Calculated properties

At the ωB97X-D3(BJ) level, the formation of PtHBrCl₂(CO) from PtCl₂(CO) and HBr by gas-phase oxidative addition shows a Pt Hirshfeld charge (product) of 0.47 e.
At the ωB97X-D3(BJ) level, the formation of PtH(GeH₃)(CH₃)₂(CO)₂ from Pt(CH₃)₂(CO)₂ and GeH₄ by gas-phase oxidative addition shows a Pt Hirshfeld charge (product) of 0.32 e.